DFT results

| formula | space group | theory | formation energy [eV per atom] |
|---|---|---|---|
| TlSrIO6 | P6322, hexagonal | DFT-r2SCAN | -1.20 |
| RhPt2Al2 | P4/mmm, tetragonal | DFT-r2SCAN | -0.98 |
| L21 Fe2CrSi | - | DFT-r2SCAN | -0.07 |
| radium bromide | Pnma, orthorhombic | DFT-PBE | -2.19 |